Calculated properties

| Formula | Symmetry | System | Theory | Remark | Result |
|---|---|---|---|---|---|
| α-Al2O3(0001) hydroxylated to 15.3 bridging OH/nm² | - | reaction O-H* + O-Zr(OH)3* → (O)2Zr(OH)2* + H2O (condensation; following O-H* + ZrCl4 → O-ZrCl3* + HCl and then O-ZrCl3* + H2O → O-ZrCl2(OH)* + HCl and then O-ZrCl2(OH)* + H2O → O-ZrCl(OH)2* + HCl and then O-ZrCl(OH)2* + H2O → O-Zr(OH)3* + HCl; the grafted Zr is bonded to one O and two OH of the surface), periodic cell with a 1.37 nm² cross section | rev-vdW-DF2//r2SCAN+rVV10 | not checked against measurements | reaction energy (to the separated products) 1.31 eV; reaction energy (to the separated products, at the best site found) 1.05 eV; reaction energy (to the adsorbed products, before desorption) 0.33 eV; desorption energy of the gaseous product 0.98 eV |
| H-terminated diamond(111), with one H on each top C atom | - | ordered monolayer of the alkyne C12H5F17 (C-H* + R-C≡CH → C-CH=CHR*, R = 1H,1H,2H,2H-perfluorodecyl), surface density 3.04 molecules per nm², 1 in each cell | BEEF-vdW on rev-vdW-DF2 geometries | not checked against measurements | reaction energy per molecule (from the uncoated surface and the gas, negative if favourable) -1.74 eV |
| hydroxylated α-cristobalite SiO2(101) with 4.9 single silanols per nm² | - | reaction O-Zr(MeCp)2(OMe)* + O3 → O-Zr(MeCp)(OMe)(MeCpO3)* (oxidant's insertion; following O-H* + Zr(MeCp)2Me(OMe) → O-Zr(MeCp)2(OMe)* + CH4; the grafted Zr is bonded to one O of the surface), 1.63 nm² slab cell | RPBE//r2SCAN+rVV10 | not checked against measurements | adsorption energy before reaction (negative if bound) -0.07 eV; reaction energy (from the separated reactants to the product) -0.35 eV; reaction energy (from the separated reactants to the product, at the best site found) -0.72 eV |
| AuAl2 | Fm-3m | Ta migration by the vacancy mechanism, on Al's site, paired with a vacancy of Al | PBEsol on r2SCAN geometries | not checked against measurements; activation energies built on it missed their lab check | migration barrier (in all three dimensions) 1.46 eV; top of the highest hop in which the guest moves (above the lowest guest-vacancy pair) 1.46 eV |
| Sb-site-doped AlSb (F-43m) with 5.4×10²⁰ S atoms per cm³ (3.12% of that sublattice) | - | periodic impurity array (q = 0), undoped r2SCAN+rVV10 latt. params., w/o SOC | TASK on r2SCAN geometries | not checked against measurements; its carriers are neither clearly free nor bound | energy of the conduction valley at L relative to the band edge (undoped host) 0.373 eV; energy of the conduction valley at Γ relative to the band edge (undoped host) 0.956 eV |
| HfZrO4 | Pc | N on O's site next to Sr on Hf's site, polar orthorhombic phase, Hf and Zr in alternate (001) planes, charge 0, spin 1/2, on the O site with 2 Hf and 1 Zr at a mean 2.11 Å, about C1 symmetry, nucleus: Sr with 7 O at 2.34 to 2.93 Å and 1 N at 2.70 Å, part of the defect, 2.7 Å from the atom with the most spin | HSE06 | the isotropic part lacks core polarization | isotropic ⁸⁷Sr hyperfine coupling a 0.71 MHz; axial ⁸⁷Sr hyperfine coupling b (A∥ = a + 2b) -0.32 MHz |
| polar orthorhombic (Pca21) Hf0.5Zr0.5O2 with S on 1.56% of the anion sites | - | stress-free, one quasi-random Hf16Zr16O63S cell, single domain, axis 1 the long one and 3 along the polarization as counted from fluorite | LDA | not checked against measurements | piezoelectric constant e33 -1.65 C/m²; piezoelectric constant e31 -1.21 C/m²; piezoelectric constant e32 -1.51 C/m²; piezoelectric constant e15 -0.18 C/m²; piezoelectric constant e24 0.76 C/m² |
| PtAl2 | Fm-3m | Ir migration by the vacancy mechanism, on Al's site, paired with a vacancy of Al | optB86b-vdW on r2SCAN geometries | not checked against measurements | solute-vacancy binding energy (positive if they attract) 0.95 eV |
| gaseous MoCp(NH2)2 | - | name: diamido(cyclopentadienyl)molybdenum | CCSD(T)//ωB97X-D3(BJ) | not checked against measurements; a ground state's spin is unsure | adiabatic ionization energy 5.89 eV; vertical electron affinity 0.35 eV; adiabatic electron affinity 0.55 eV; anion vertical detachment energy 0.55 eV |
| anatase TiO2 | I41/amd | Ni on Ti's site, charge +2, spin 1, about C2 symmetry, nucleus: O with 3 Ti at 1.91 to 2.00 Å, 2.72 Å from the atom with the most spin, mean of 2 alike | r2SCAN on HSE06 geometries | a lower, rearranged state exists; in a test radical the isotropic part was over 25% off the all-electron value | isotropic ¹⁷O hyperfine coupling a -4.96 MHz; axial ¹⁷O hyperfine coupling b (A∥ = a + 2b) -3.94 MHz |
| clean W(100) | - | one impact of a neutral 25 eV He atom, impacting along the normal, in-plane distances 1.86 Å and 1.99 Å from two uppermost W atoms, at 0 K, when the force on the projectile peaks | r2SCAN molecular dynamics | one trajectory, not a mean | force on the projectile 83.2 eV/Å; distance from the projectile to the nearest W atom 1.04 Å; depth of the projectile (below the host's highest atom, negative above it) 3.91 Å; kinetic energy of the projectile 0.72 eV |
| intermediate in the aqueous cleavage of the Si-O bond of Si(OSi(OH)3)(OH)2-OSi(OH)3 (a cluster model of SiO2) by water (helped by H3PO4) | - | 3 further explicit waters, etchant at 1 mol/L, associative path; at this point: adduct | B3LYP-D4/C-PCM | - | Si-O distance (bond to the leaving group) 1.643 Å |
| clean (-111) surface of HfO2 in the monoclinic phase | - | band of the antisymmetric Si-C stretch of CH3 bonded to Si (mixed with the rock of CH3 bonded to Si; 2 modes per cell) at the reacting site after the step SiMe3(NMe2) → SiMe3* + NMe2*, lateral cell size 1.3 nm² | rev-vdW-DF2 | such values missed their lab check in r2SCAN+rVV10; the product may have lower forms | harmonic wavenumber (intensity-weighted mean) 664 cm-1 |
| Hf0.25Zr0.75O2:Ba (Pca2₁, 3.12% cation-site substitution, 1.56% of O sites vacant for charge balance) | - | zero pressure, single Zr24Hf7BaO63 SQS realization, uniform (no nucleation or domain walls) switching via Pbcm with through-plane O displacement past the cations | r2SCAN+rVV10 | - | mean travel of the anions relative to the cations 0.674 Å; effective charge of an anion over its travel -2.04 e |
| reaction Si3H8* → SiH3SiH2* + SiH3* on Ni-terminated δ-Ni2Si(100) (axes b < a < c) precovered with 13.4 Si per nm² | - | simulation cell of 1.05 nm² in the surface plane | harmonic transition-state theory on RPBE//rev-vdW-DF2 | the surface itself rearranges | log10 of the backward rate constant in s⁻¹ (300 °C, per site at unit coverages) -7.8; log10 of the reaction probability per collision from the gas (300 °C) -15.0 |
| reaction MoH2(Cp)* → MoH2* + (Cp)* on Mo/Si-terminated tetragonal MoSi2(110) | - | - | optB88-vdW//rev-vdW-DF2 | the same calculation in rev-vdW-DF2 missed its lab check | activation barrier from the adsorbed reactant 1.76 eV |
| isolated Pb atom on defective free-standing ML 1T-ZrS2 (one V_S, upper S sublayer) | - | adatom binding site reached from the lower side | r2SCAN+rVV10 | the spin state depends on the k-mesh | Hirshfeld moment of Pb 0.06 μB; net spin moment 2 μB |
| La- and Ta-codoped o-Hf0.5Zr0.5O2 (Pca2₁), La at 6.25% and Ta at 6.25% of the cation sublattice | - | 0% biaxially strained (001) film, disorder represented by a single Hf14Zr14La2Ta2O64 SQS, concerted polarization flip along the tetragonal pathway | r2SCAN | not checked against measurements | energy of the reversed state relative to the start, with the dopants left in place -7.4 meV per formula unit; spontaneous polarization (half the charge switched along c) 48.6 μC/cm² |
| RuCl4(a) → RuCl3(a) + Cl(a) on the Ru(0001) surface with a preadsorbed oxygen density of 9.8 atoms/nm² | - | simulation cell of 1.02 nm² in the surface plane | rev-vdW-DF2 | - | Ru-Cl distance in the transition state (breaking bond) 3.31 Å; magnitude of the transition state's imaginary frequency (rigid slab) 25 cm-1; net Bader charge on the adsorbate in the transition state -0.44 e; zero-point correction to the forward barrier -0.02 eV |
| amorphous Si40O40N18C10H14 cell representing SiOCN with 11 at.% H | - | reaction Si-C + HCl → Si-Cl + H-C of one molecule with one Si-C bond, at one 1.98 Å bond picked for a low product, with the attacked Si bonded to 2 O, 1 N and 1 C, and the leaving C to 2 H and 2 Si at angles of 97°, 109° and 140° to the bond | r2SCAN on r2SCAN+rVV10 geometries | not checked against measurements; the glass is a bond-switching model | energy of the molecule beside the bond before it reacts (relative to the free gas and the empty glass) -0.30 eV |
| gas-phase dissociative ionization e⁻ + Ti(CH2tBu)Cl3 → TiCl3⁺ + CH2tBu + 2 e⁻ | - | - | ωB97M-V//ωB97X-D3(BJ) | not checked against measurements | thermochemical threshold energy at 0 K 11.21 eV |
| amorphous GeO2 | - | one H2 molecule, at one cell's bottleneck, in a ring of 9 Ge and 9 O atoms, centred 2 Å from the nearest atom of the undisturbed glass, closest contact H to O 2.09 Å | r2SCAN+rVV10 | a learned potential made the glass | length of the hop over the barrier 3.6 Å; largest net move of an atom of the glass in the hop over the barrier 0.3 Å; barrier of that single hop from its shallower side (at coarser settings) 0.24 eV; barrier of that single hop from its deeper side (at coarser settings) 0.45 eV |
| zinc blende Si0.5Ge0.5 | - | sulfur-on-silicon substitution, an ordered alloy, charge +1, spin 1/2, about Td symmetry, nucleus: Si with 4 Ge at 2.39 to 2.41 Å, 2.39 Å from the atom with the most spin, mean of 12 alike | HSE06 | the isotropic part lacks core polarization | principal ²⁹Si hyperfine value (smallest in size) 3.52 MHz; principal ²⁹Si hyperfine value (middle in size) 3.98 MHz; principal ²⁹Si hyperfine value (largest in size) 4.49 MHz |
| saddle point for F migration into the Mo(100) surface | - | F adlayer at 10.1 atoms nm⁻², 8 per cell, its weakest-bound atom between the most stable site no deeper than 2.15 Å and the most stable site 2.15–4.3 Å deep, other adatoms left on the surface | rev-vdW-DF2 | - | height of F above the clean surface's top atoms -2.61 Å; distance from F to the nearest Mo 2.02 Å; distance from F to the nearest other F of the layer 5.25 Å; Bader charge of F -0.81 e |
| N-on-O substitution close to the Al2O3/GaN(0001) heterointerface | - | 0.8 Å from interface 1 into the amorphous Al2O3 layer, Ga-polar GaN(0001) in contact with a-Al2O3, site with 2 Al, 1 Ga nearest neighbours | TASK | one site in one model; the same calculation in HSE06 missed its lab check | effective correlation energy U (charge 0) 0.45 eV |
| amorphous indium gallium zinc oxide with an atomic ratio of In:Ga:Zn = 5:1:6 | - | O atom (bonded to 2 In and 2 Zn at 1.92 to 2.31 Å), defect-free quenched configuration #7 | r2SCAN with semicore states | such values missed their lab check; a learned potential made the glass | quadrupole coupling C_Q of ¹⁷O 2.70 MHz |
| a single Nb adatom on monolayer 1T-ZrS2 | - | - | r2SCAN+rVV10 | this method missed its lab check on barriers; may depend on the cell and k-mesh | hopping diffusion barrier in the easiest direction 1.347 eV |
| gas-phase dissociative ionization e⁻ + YPhCl2 → YCl2 + Ph⁺ + 2 e⁻ | - | - | ωB97M-V//ωB97X-D3(BJ) | not checked against measurements | thermochemical threshold energy at 0 K 11.58 eV |
| zinc blende boron nitride | - | complex formed by a silicon-on-boron substitution and a boron vacancy, q = +1, point group Cs | RPBE at r2SCAN's lattice | the ground state's spin is unsure | mean distance from Si to 4 N neighbours (for the defect's Si) 1.688 Å |
| free-standing (101) slab of tetragonal (P42/nmc) HfO2 with 6 cation layers | - | indexed on a 3.6 × 3.6 × 5.2 Å cell, with 2 H2O taken up on each face, doped with 2 Al for Hf and 1 O vacancy per 45 Å² cell, dopants in the second cation layer at the face with the lower vacuum level before doping | one-shot HSE06 on r2SCAN+rVV10 orbitals and geometries | not checked against measurements; includes the doped film's leaving its phase; sensitive to the arrangement of H; the k-mesh can miss a band edge | ionisation energy (face with the higher vacuum level before doping) 7.72 eV; ionisation energy (face with the lower vacuum level before doping) 5.07 eV; electron affinity (face with the higher vacuum level before doping) 3.75 eV; electron affinity (face with the lower vacuum level before doping) 1.10 eV; calculated band gap (counting any surface states) 3.97 eV |
| pristine Cu2O(111) | - | Cl atom (bonded to Cu of the surface) of reacted Si(nPr)Cl3 (split into C3H7Cl2Si (on Cu and O) and Cl (on Cu)), at a coverage of 0.81/nm² | r2SCAN+rVV10 | another termination may be more stable; the surface is metastable, as it has a lower form; includes a rearrangement of the slab; other products may be lower | bond length Cl-Cu (to the surface) 2.10 Å; height above the adsorbate-free surface's top heavy atom 1.3 Å |
| hydroxylated cubic bixbyite In2O3(111) with 3.4 bridging OH groups per nm² | - | reaction O-SnI3* + H2O → O-SnI2(OH)* + HI (co-reactant's ligand exchange; following O-H* + SnI4 → O-SnI3* + HI; the grafted Sn is bonded to one O and one OH of the surface), 1.78 nm² slab cell | transition-state theory on ωB97M-V//r2SCAN+rVV10 | r2SCAN+rVV10 missed its lab check on barriers; a higher saddle may lie on the way; a lower path may exist; the barrier may be largely the molecule's release from another site; the products lie above the transition state | log10 of the rate of crossing the barrier in s⁻¹ (from the gas at 1 Torr, per free site, 200 °C) -2.1; log10 of the rate of crossing the barrier in s⁻¹ (from the gas at 1 Torr, per free site, 300 °C) -1.2; log10 of the rate of crossing the barrier in s⁻¹ (from the gas at 1 Torr, per free site, 400 °C) -0.6; log10 of the rate constant of crossing the barrier in s⁻¹ (from the adsorbed state, 100 °C) -5.8; log10 of the rate constant of crossing the barrier in s⁻¹ (from the adsorbed state, 200 °C) -1.7; log10 of the rate constant of crossing the barrier in s⁻¹ (from the adsorbed state, 300 °C) 0.9 |